Computed values

Mn2Ti7 in C2/m
functional: TM
D(E) averaged from about 0.2 eV below to about 0.2 eV above EF: 0.984 states/eV per atom

L12 TaCo3 in Pm-3m, +1.5% shear strain between [001] and [110]
functional: rSCAN
D(E) averaged from about 0.2 eV below to about 0.2 eV above EF: 0.735 states/eV per atom
average electron speed at the Fermi level: 2.917 10⁵ m/s
elastic strain energy: 1.405 meV per atom
shear stress τ: 2.813 GPa

TiMoCSi in R3m
functional: BLYP
D(E) averaged from about 0.2 eV below to about 0.2 eV above EF: 0.789 states/eV per atom
average electron speed at the Fermi level: 3.289 10⁵ m/s

Pd3Y2Zn in P4/mmm
functional: LAK
remark: doubtful: the k-mesh, or the interpolation on it, may be too coarse
D(E) averaged from about 0.2 eV below to about 0.2 eV above EF: 0.454 states/eV per atom

GeSc2Se2Te2 in R-3m
functional: LAK
D(E) averaged from about 0.2 eV below to about 0.2 eV above EF: 0.639 states/eV per atom

NiCaGe2 in Cmcm
functional: HSE06
D(E) averaged from about 0.2 eV below to about 0.2 eV above EF: 0.303 states/eV per atom

Co2Cu2Al3 in C2/m
functional: LDA
D(E) averaged from about 0.2 eV below to about 0.2 eV above EF: 0.641 states/eV per atom

Sn4Cu3Au in P-3m1, under uniaxial strain of +1% in the [11-20] direction, other dimensions fixed
functional: PBEsol
D(E) averaged from about 0.2 eV below to about 0.2 eV above EF: 0.328 states/eV per atom
elastic strain energy: 0.561 meV per atom
applied uniaxial stress (σ > 0 for tension): 1.164 GPa

Pt2TaS2Se4 in P3m1
functional: LDA
D(E) averaged from about 0.2 eV below to about 0.2 eV above EF: 0.295 states/eV per atom

FeNi3 in P6_3/mmc
functional: PBEsol
D(E) averaged from about 0.2 eV below to about 0.2 eV above EF: 0.802 states/eV per atom
spin polarization near EF: -58.84 %
shear modulus (VRH average): 99.48 GPa
Young's modulus (Voigt–Reuss–Hill average): 260.3 GPa
largest local magnetic moment (spin contribution): 2.803 μ_B
structural energy difference relative to the Pm-3m form: 7.76 meV per atom
measured: FeNi3 (Cu3Au type (L1_2), Pm-3m): ordered moment 2.97 μB (for Fe, 298 K, neutron diffraction and magnetization)

AgY2Mg in Amm2
functional: HSE06
D(E) averaged from about 0.2 eV below to about 0.2 eV above EF: 1.029 states/eV per atom
average electron speed at the Fermi level: 3.536 10⁵ m/s

LiO8 in Cm
functional: PBEsol
D(E) averaged from about 0.2 eV below to about 0.2 eV above EF: 0.287 states/eV per atom

Co3Ni2AgIn2 in R3m
functional: r2SCAN
D(E) averaged from about 0.2 eV below to about 0.2 eV above EF: 0.738 states/eV per atom
spin polarization near EF: -60.07 %
largest local magnetic moment (spin contribution): 1.841 μ_B

Mo2NbS3Se3 in P3m1, -1% uniaxial strain parallel to [1-100]
functional: r2SCAN+D3(BJ)
D(E) averaged from about 0.2 eV below to about 0.2 eV above EF: 0.301 states/eV per atom
elastic strain energy: 1.128 meV per atom
applied uniaxial stress (σ > 0 for tension): -1.790 GPa

NiAs-type ScTe, +1.5% shear deformation between [1-100] and [11-20]
functional: PBEsol
D(E) averaged from about 0.2 eV below to about 0.2 eV above EF: 0.792 states/eV per atom
elastic strain energy: 0.566 meV per atom
shear stress τ: 0.476 GPa

Ta3PbC in Cmcm
functional: HISS
D(E) averaged from about 0.2 eV below to about 0.2 eV above EF: 0.400 states/eV per atom

ZnSbAs in P3m1, -4.5% biaxial (0001) strain at constant perpendicular cell length
functional: optPBE-vdW
D(E) averaged from about 0.2 eV below to about 0.2 eV above EF: 0.358 states/eV per atom
average electron speed at the Fermi level: 9.753 10⁵ m/s
elastic strain energy: 38.40 meV per atom
average of the two in-plane principal stresses (tension taken as positive): -6.630 GPa

Ni3Hf5 in P4/mmm
functional: r2SCAN
D(E) averaged from about 0.2 eV below to about 0.2 eV above EF: 0.790 states/eV per atom

Pt3Cu3Ga2 in Pmmm, on the lattice of Ag3Cu3Ga2
functional: BEEF-vdW
D(E) averaged from about 0.2 eV below to about 0.2 eV above EF: 0.293 states/eV per atom

ScSn2N3 in P-3m1
functional: rMS-RPBEl
D(E) averaged from about 0.2 eV below to about 0.2 eV above EF: 0.140 states/eV per atom

Hg3BeSTe3 in Pmm2
functional: LDA
D(E) averaged from about 0.2 eV below to about 0.2 eV above EF: 0.025 states/eV per atom

SnIn4Au3 in P4mm
functional: PBEsol
D(E) averaged from about 0.2 eV below to about 0.2 eV above EF: 0.354 states/eV per atom

Zn2IrMgO6 in R3
functional: PBEsol
D(E) averaged from about 0.2 eV below to about 0.2 eV above EF: 0.618 states/eV per atom

IrAgCu2Al4 in P3m1, +0.8% uniaxial strain along [0001]
functional: PBEsol
D(E) averaged from about 0.2 eV below to about 0.2 eV above EF: 0.234 states/eV per atom
elastic strain energy: 0.682 meV per atom
applied uniaxial stress (σ > 0 for tension): 1.808 GPa